First-principles data

Calculations on SiGe in #187 (ε = +2% along [112̄0], all other strain components zero) with PET-OMat-S (machine-learned potential) yield a lowest optical phonon at the zone centre (negative if imaginary) of 76.09 cm⁻¹.
Calculations on Sn₂MgSr₂BaO₈ in #164 with rigid-ion Morse (force field) yield a lowest optical phonon at the zone centre (negative if imaginary) of -140.7 cm⁻¹.
Calculations on NiPtW₂ in #47 (ε_biax = +1% in the (001) plane) with EAM (force field) yield a lowest optical phonon at the zone centre (negative if imaginary) of 26.22 cm⁻¹.
Calculations on WS2 in P63/mmc (+3.6% biaxial strain in the (0001) plane, other dimensions held) with PET-OMat-S+D3(BJ) (machine-learned potential) yield a lowest optical phonon at the zone centre (negative if imaginary) of 19.70 cm⁻¹.
Calculations on ZnHgSeTe in #156 (ε_biax = -1.5% in the (112̄0) plane) with PET-OMat-S (machine-learned potential) yield a lowest optical phonon at the zone centre (negative if imaginary) of 25.60 cm⁻¹.
With GGA-PBEsol, we obtain for an atomically thin sheet of CdBr₂ (-0.75% in-plane biaxial strain) a lowest optical phonon at the zone centre (negative if imaginary) of 75.19 cm⁻¹.
With MACE-MPA-0 (machine-learned potential), we obtain for CrHfCN in #156 a lowest optical phonon at the zone centre (negative if imaginary) of 121.6 cm⁻¹.
Calculations on HfZrTi2O8 in Pmm2 (+1.2% uniaxial strain along [001]) with GGA-PBEsol yield a lowest optical phonon at the zone centre (negative if imaginary) of -140.6 cm⁻¹.
Calculations on Nb₂S₃Se in #156 with GFN1-xTB (tight binding) yield a lowest optical phonon at the zone centre (negative if imaginary) of -46.92 cm⁻¹.
With WC, we obtain for SnGeO₄ in #65 a lowest optical phonon at the zone centre (negative if imaginary) of 52.11 cm⁻¹.
Calculations on full-Heusler AlFe₂V (ε_biax = +1% in the (110) plane) with GGA-PBE yield a lowest optical phonon at the zone centre (negative if imaginary) of 221.7 cm⁻¹.
Calculations on L10 NiCu with GGA-PBE yield a lowest optical phonon at the zone centre (negative if imaginary) of 187.8 cm⁻¹.
With GGA-PBEsol, we obtain for HgCdTe₂ in #156 (ε_biax = +1.5% in the (0001) plane) a lowest optical phonon at the zone centre (negative if imaginary) of 20.96 cm⁻¹.
Calculations on Bi3AlO6 in Imm2 with SevenNet-0 (machine-learned potential) yield a lowest optical phonon at the zone centre (negative if imaginary) of -38.75 cm⁻¹.
Calculations on AlNaS₂ in #141 with SevenNet-l3i5+D3(BJ) (machine-learned potential) yield a lowest optical phonon at the zone centre (negative if imaginary) of -163.5 cm⁻¹.
Calculations on PbSi₃C₄ in #25 with GGA-PBEsol yield a lowest optical phonon at the zone centre (negative if imaginary) of 132.7 cm⁻¹.
Calculations on AlIn₂As₂Sb in #156 (pressure: 3 GPa) with r²SCAN yield a lowest optical phonon at the zone centre (negative if imaginary) of 33.24 cm⁻¹.
Calculations on Ni₃Pt₂Ru₃ in #99 with PET-OMat-S (machine-learned potential) yield a lowest optical phonon at the zone centre (negative if imaginary) of 108.8 cm⁻¹.
Calculations on Al₃NP₂ in #156 with r²SCAN yield a lowest optical phonon at the zone centre (negative if imaginary) of 99.88 cm⁻¹.
With GGA-PBEsol, we obtain for SnSi5C6 in P3m1 (at 4.5 GPa) a lowest optical phonon at the zone centre (negative if imaginary) of 88.94 cm⁻¹.
Calculations on MoWO₄ in #187 (ε_biax = -3% in the (0001) plane) with PET-OMat-S+D3(BJ) (machine-learned potential) yield a lowest optical phonon at the zone centre (negative if imaginary) of 23.42 cm⁻¹.
With GGA-PBEsol, we obtain for wurtzite GaAs (pressure: 2 GPa) a lowest optical phonon at the zone centre (negative if imaginary) of 53.00 cm⁻¹.
Calculations on Mg₆SeTe₅ in #65 with PET-MAD-S 1.6 (machine-learned potential) yield a lowest optical phonon at the zone centre (negative if imaginary) of -69.14 cm⁻¹.
With RPBE, we obtain for beta-tridymite SiO2 in P63/mmc (-0.8% uniaxial strain along [0001]) a lowest optical phonon at the zone centre (negative if imaginary) of -120.7 cm⁻¹.